Computed values

| Crystal | Space group | System | Method | Result |
|---|---|---|---|---|
| AuFeF6 | R-3 | (10-10) plane strained biaxially by +1.6%, remaining dimensions unchanged | MACE-MPA-0 (machine-learned potential) | lowest zone-center optical phonon frequency (negative if imaginary) 57.10 cm-1 |
| Pd4Ta | I4/m | - | MACE-MPA-0 (machine-learned potential) | lowest zone-center optical phonon frequency (negative if imaginary) 98.98 cm-1 |
| HfTiMnPt | P4mm | - | HSE06 | lowest zone-center optical phonon frequency (negative if imaginary) 119.8 cm-1 |
| ZnBeTe2 | P-4m2 | uniaxial strain ∥ [110]: +1.6% | PBEsol | lowest zone-center optical phonon frequency (negative if imaginary) 71.47 cm-1; average high-frequency dielectric constant 8.236; orientation-averaged phonon thermal conductivity at 300 K 20.55 W/(m·K); lattice thermal conductivity perpendicular to the c axis at 300 K 21.68 W/(m·K); κph ∥ c at 300 K 18.29 W/(m·K); mean phonon thermal conductivity κph at 300 K, excluding phonon-isotope scattering 22.35 W/(m·K) |
| Hg4S2SeTe | R3m | - | PBEsol | lowest zone-center optical phonon frequency (negative if imaginary) 16.32 cm-1 |
| ZnHg4Se2Te3 | Imm2 | - | SOGGA | lowest zone-center optical phonon frequency (negative if imaginary) 13.80 cm-1 |
| TlCdRhF6 | P312 | - | HSE06 | lowest zone-center optical phonon frequency (negative if imaginary) 47.71 cm-1 |
| In6P4SbAs | Cm | biaxially strained by -1.5% in the (010) plane | PBEsol | lowest zone-center optical phonon frequency (negative if imaginary) 29.24 cm-1 |